reaction AlH3(N(CH3)3)* → AlH2(N(CH3)3)* + H* on Al/Sc-terminated Al3Sc(111) precovered with 2.5 (MeCp) per nm², surface cell area 2.03 nm² / RPBE//rev-vdW-DF2 (remark: the surface itself rearranges; may include a further rebuilding of the surface) / ETS relative to the gas-phase reactant: 0.98 eV
Ga dangling bond (backed by three As) with Si in place of the Ga near the interface of Al2O3 on In0.5Ga0.5As(110), In0.5Ga0.5As side, 1.1 Å from interface 1, i.e. the upper (110) face of In0.5Ga0.5As meeting Al2O3 / TASK (remark: one site in one model; the same calculation in HSE06 missed its lab check) / thermodynamic charge-state transition energy (+1/0) from the valence band top of In0.5Ga0.5As: 0.24 eV
amorphous SiO2 surface carrying 4.1 × 10¹⁴ OH/cm², band of the Si-O stretch of O bonded to Mo and Si (the lower in wavenumber of 2 such; one mode per cell) at the reacting site before the step O-H* + (O)2MoCl3* → (O)3MoCl2* + HCl (earlier: MoCl5 binds at O-H and loses Cl as HCl, then the grafted group loses Cl as HCl to another O-H), cell area 1.5 nm² / r²SCAN+rVV10 (remark: one small patch, and a learned potential made the glass; noisy force constants) / bond-projected interatomic force constant in Cartesian coordinates: 18.6 eV/Å²
H3PO4-aided Si-O hydrolysis step in aqueous etching of Al silicate (cluster model SiF3-OAl(OH)2(H2O)), associative attack at 1 molar etchant, with 3 more water molecules included explicitly / PBE0-D3(BJ)/SMD//B3LYP-D4 (remark: this method missed its lab check; the metal has fewer neighbors than in many solids, so may react far more easily than its film; the metal may hold too few waters; forms with a further bridge, which can be much lower, were left out) / Gibbs free energy of activation ΔG‡ at 25 °C for the greatest climb from the reactants or any previously reached minimum: 57.8 kJ mol⁻¹ / log₁₀(k_TST/s⁻¹) per bond (25 °C, [etchant] = 1 M): 2.7
am-InGaZnO4, 22 O atoms (those within 4 Å of the defect) at an O vacancy with one H 4.0 Å away (charge -1; as H on metal; the missing O was bonded to 1 In, 1 Ga and 1 Zn; the metals nearest to the vacant site are Ga at 1.4 Å, In at 1.7 Å, Zn at 2.2 Å, Zn at 3.3 Å and In at 3.5 Å) / r2SCAN (remark: not checked against measurements; a learned potential made the glass; metals trap two of the electrons, and in HSE06 such forms are almost never as stable as charge +1; without the cell's charged background, about 0.2 eV higher per unit of positive charge) / average initial-state O 1s BE shift vs. the same atoms in the defect-free cell: -0.02 eV
tetragonal BaTiO3 (P4mm), Ag atom occupying a Ti lattice site (AgTi) / r²SCAN with HSE06 band edges (remark: the perfect host is probably unstable at 0 K; such peaks were too low in GaN) / luminescence peak if a centre of charge -3 captures a hole radiatively: 1.20 eV
am-In2O3, O atom (bonded to 3 In; 3.06 Å from the defect) at an O vacancy holding one H (charge +1; as H on metal; the missing O was bonded to 4 In; nearest metals In at 2.3 Å, In at 2.4 Å, In at 2.5 Å, In at 2.6 Å and In at 3.5 Å) / r2SCAN (remark: such values missed their lab check; a learned potential made the glass) / ¹⁷O quadrupolar coupling constant C_Q: 4.81 MHz / quadrupolar asymmetry: 0.51
reaction Hf(cyclo[CCHCHCHCH])CpCl* → Hf(cyclo[CCHCHCHCH])(Cp)* + Cl* on Hf/N-terminated HfN(100) / harmonic transition-state theory on optB88-vdW//rev-vdW-DF2 (remark: the same calculation in rev-vdW-DF2 missed its lab check on barriers) / log10(kf/s⁻¹) at 200 °C: 1.4 / log10(kf/s⁻¹) at 300 °C: 3.2 / log10(kf/s⁻¹) at 400 °C: 4.6 / log10(k_rev/s⁻¹) at 300 °C, per site at unit coverages: 5.1